First-principles data

## Cs2UBr5Cl (I4mm)
r2SCAN+U results
mean Bader charge on cesium atoms: 0.88 e
mean Bader charge on uranium atoms: 2.27 e
mean Bader charge on bromine atoms: -0.67 e
mean Bader charge on chlorine atoms: -0.69 e

## MnNbS5 (P21/m)
r2SCAN+rVV10 results
elastic constant C46: -12.9 GPa

## MnPd14Ge (Amm2)
DFT (r2SCAN) results
Ge 4p PDOS per atom integrated over occupied states: 2.7
normalized first moment of the occupied Ge 4p projected density of states about E_F: -4.41 eV

## MgCrB4 (P6/mmm)
DFT (r2SCAN) results
unscreened Drude plasma energy: 3.34 eV
fraction of incident sunlight absorbed by an opaque specimen: 51 %
luminous transmittance T_lum for a 10 nm thin film: 32 %
average interband dielectric loss factor ε″ over the 800–2500 nm band: 18

## Ir5PdAl6 (Cmmm)
DFT (r2SCAN) results
N(E_F) including spin-orbit coupling: 0.28 per eV per atom

## YAu4Ge2 (Cmmm)
DFT (r2SCAN) results
worst-axis resistivity scaling figure of merit ρ_0 × λ: 15.5 ×10⁻¹⁶ Ω m²

## L12 PaIr3
DFT (r2SCAN) results
ratio of absorption cross-section to particle volume for a small sphere suspended in water at wavelengths of 400 to 700 nm: 10 μm²/μm³
ratio of absorption cross-section to particle volume for a small sphere suspended in water at wavelengths of 700 to 1350 nm: 4.8 μm²/μm³

## CaYPdZn (Amm2)
DFT (r2SCAN) results
Im ε_inter at ħω = 3 eV: 5.1
Im ε_inter at ħω = 5 eV: 4.5

## Ba2CuAuAs2 (P-6m2)
r2SCAN+rVV10 results
G-modulus: 34.7 GPa
E: 87.2 GPa
Poisson ratio: 0.26
crystal density: 7.29 g/cm³
hydrostatic bulk modulus: 59.0 GPa
universal anisotropy index A^U: 0.11

## Mg2ZnBN3 (P63/mmc)
r2SCAN shifted to the HSE06 gap results
calculated energy difference ΔE (absorption onset minus band gap): 0.03 eV
threshold energy for direct absorption of 10 per micrometer: 5.32 eV
direct optical absorption coefficient α at λ = 589 nm: 0.78 per μm
maximum theoretical PV efficiency for a 0.5-micrometer-thick absorber (direct absorption only): 19.7 %

## FeNi4 (Immm)
DFT (r2SCAN) results
worst-axis resistivity scaling figure of merit ρ_0 × λ: 11.1 ×10⁻¹⁶ Ω m²
charge-current spin polarization P_j: 62 %

## BiCuF5 (C2/c)
DFT (r2SCAN) results
net magnetization: 0.00 μ_B/atom

## CuMn4S8 (F-43m)
DFT (r2SCAN) results
Im ε_inter at ħω = 3 eV: 10
Im ε_inter at ħω = 5 eV: 6.3

## CuF3 (R-3c)
hybrid DFT (HSE06) results
calculated min. direct gap: 3.83 eV

## Hf3NiCu2 (Cmmm)
DFT (r2SCAN) results
real part of the dielectric function at 633 nm: -2.2
Im(ε) at 633 nm: 14

## NiRhPdSn (I-4m2)
DFT (r2SCAN) results
worst-axis resistivity scaling figure of merit ρ_0 × λ: 20.2 ×10⁻¹⁶ Ω m²